* CrFe4Ir4 (I4/mmm): r²SCAN (remark: doubtful) K_0 222 GPa
* TiV5W2 (I4/mmm), Ta dopant on a Ti site, substitution level 1/4: HSE density of states within about 0.4 eV of the Fermi energy 1.007 states/eV per atom
* Hf3Si2 (P4/mbm), Pt substituting for Hf (4-fold site), 1 in 24: HSE density of states within about 0.4 eV of the Fermi energy 0.482 states/eV per atom
* Pb2CdSeTe2 (C2/m), (110) surface plane, 4.2 Å thin film: DFT-LDA calculated minimum direct band gap 1.413 eV
* FeNi6 (Immm): EAM (force field) G_Hill 76.65 GPa, isotropic Young's modulus in the Voigt–Reuss–Hill (VRH) scheme 199.7 GPa, Poisson's ratio ν_H in the Hill approximation 0.303, polycrystalline longitudinal sound velocity 5.549 km/s, polycrystalline transverse sound velocity 2.951 km/s, Debye temperature from elastic constants 441.4 K
* ordered Cd0.5Zn0.5S (Pmn2_1), (110) surface plane, 3.4 Å thin film: N12-SX calculated minimum direct band gap 3.448 eV
* Y4RuCu3 (P4/mmm), (110) surface plane, 7.2 Å thin film: GGA-PBEsol density of states within about 0.2 eV of the Fermi energy 0.814 states/eV per atom
* Na3VBr6 (C2), neutral Br vacancy (site 2 of 3), 30-atom supercell: HLE17 cell spin magnetic moment 7 μ_B, highest spin magnetic moment among all atomic sites 2.545 μ_B
* KCr4O8 (I4/m), Fe substituting for Cr, 25% Fe: HSE (remark: doubtful: the run may have ended in a false, metastable or unconverged electronic or spin state) cell spin magnetic moment 9 μ_B, highest spin magnetic moment among all atomic sites 2.419 μ_B
* Hf6C5 (R-3m), neutral interstitial Hf, 33-atom supercell: GAM density of states within about 0.4 eV of the Fermi energy 0.425 states/eV per atom
* Mg3La4Y (P4/mmm), Ba dopant on a La site (13-fold site), substitution level 1/16: SevenNet-0 (machine-learned potential) substitutional energy 0.5 eV
* Fe2Co2PtNi (P-3m1), (10-10) surface, 7.0 Å film: GGA-PBEsol (remark: doubtful: the cells may differ in a second way, such as a distortion that only some of them made, so their differences needn't come from the stated change) surface formation energy 2.2 J/m²